Formula	Space group	System	Theory	Remark	Result
CaTiO3 (calcium titanium trioxide)	No. 148	Ca_Ti (q = 0) defect, 40-atom cell	r2SCAN	-	total spin magnetic moment of the cell 2 Bohr magnetons; maximum spin magnetic moment on a single atom 0.506 Bohr magnetons
ordered Si0.5Sn0.5	No. 82	Co_Si defect (next to 4 Si), 1 in 15	PBEsol	doubtful: the moment doesn't fit the electron count, so bands are partly filled on this k-mesh	total spin magnetic moment of the cell 0.630 Bohr magnetons; maximum spin magnetic moment on a single atom 0.273 Bohr magnetons
corundum-type indium sesquioxide	No. 167	Au_In defect, 25% Au	PBEsol	-	total spin magnetic moment of the cell 1.987 Bohr magnetons; maximum spin magnetic moment on a single atom 0.825 Bohr magnetons
KHBr2	No. 194	H_i (q = 0) defect, 32-atom cell	WC	doubtful	total spin magnetic moment of the cell 0.000 Bohr magnetons; maximum spin magnetic moment on a single atom 0.000 Bohr magnetons
Ag3CsF6	No. 1	Hg_Ag defect (site 1 of 3), 1 in 9	SOGGA	doubtful: the moment doesn't fit the electron count, so bands are partly filled on this k-mesh	total spin magnetic moment of the cell 0.556 Bohr magnetons; maximum spin magnetic moment on a single atom 0.147 Bohr magnetons
YInSe2	R-3m	Hf substituting for Y, 1 in 7	vdW-DF-C09	doubtful: the moment doesn't fit the electron count, so bands are partly filled on this k-mesh	total spin magnetic moment of the cell 0.776 Bohr magnetons; maximum spin magnetic moment on a single atom 0.220 Bohr magnetons
scheelite-type hafnium germanate	-	H_O defect, 1 in 16	r2SCAN	-	total spin magnetic moment of the cell 1 Bohr magnetons; maximum spin magnetic moment on a single atom 0.175 Bohr magnetons
VTa2O6	No. 136	Al_V defect, 1 in 4	PBEsol	not the ground state; doubtful: the moment doesn't fit the electron count, so bands are partly filled on this k-mesh	total spin magnetic moment of the cell 8.558 Bohr magnetons; maximum spin magnetic moment on a single atom 1.827 Bohr magnetons
Al3GaP2As2	No. 38	V_As (q = 0) defect, 32-atom cell	r2SCAN	-	total spin magnetic moment of the cell 0.998 Bohr magnetons; maximum spin magnetic moment on a single atom 0.070 Bohr magnetons
AlGa2BP4	No. 156	V_Ga (q = 0) defect (site 1 of 2), 32-atom cell	WC	doubtful	total spin magnetic moment of the cell 1.038 Bohr magnetons
SnTiO3	P-1	Bi substituting for Sn, 1 in 6	r2SCAN	-	total spin magnetic moment of the cell 1 Bohr magnetons; maximum spin magnetic moment on a single atom 0.410 Bohr magnetons
alpha-cristobalite GeO2	P41212	Fe substituting for Ge, 1 in 8	r2SCAN	-	total spin magnetic moment of the cell 4 Bohr magnetons; maximum spin magnetic moment on a single atom 3.075 Bohr magnetons